formula	case	theory	remark	result
the reaction Al(N(CH3)2)(acac)* → Al(N(CH3)2)* + acac* on Al/Ir-terminated IrAl(110)	acac: acetylacetonate	rev-vdW-DF2	this method missed its lab check; the saddle has no imaginary mode on a rigid slab; the surface itself rearranges; a much lower path may exist; DFT didn't follow the whole path	activation energy from the adsorbed reactant 1.64 eV
bond scission in SiH2F2* yielding SiH2F* + F* on hexagonal MoSi2(10-11) terminated by Si atoms	-	optB88-vdW//rev-vdW-DF2	the same calculation in rev-vdW-DF2 missed its lab check	activation energy from the adsorbed reactant 0.86 eV; transition-state energy relative to the gas-phase reactant 0.55 eV
decomposition of chemisorbed or physisorbed CH3NH to surface-bound CH3N and H on Al/Rh-terminated RhAl(110)	-	r2SCAN+rVV10//rev-vdW-DF2	the same calculation in rev-vdW-DF2 missed its lab check	activation energy from the adsorbed reactant 0.89 eV
reaction HF* → F* + H* on Al-terminated θ-CuAl2(001) precovered with 10.9 F per nm²	1.46 nm² cell	r2SCAN+rVV10//rev-vdW-DF2	the same calculation in rev-vdW-DF2 missed its lab check on clean surfaces' barriers; the surface itself rearranges; the layer rearranges into a lower form than its reference; the layer has a lower arrangement that the search missed; the barrier may be too high, as the path starts above the reactants' lowest state; counts from the reactant's rearranged layer; the top may be too high, as its layer is in a higher form than the reactant's; the search may have missed a lower arrangement of the layer; may include a further rebuilding of the surface; the saddle is mainly another motion than the bond's breaking	activation energy from the adsorbed reactant 1.21 eV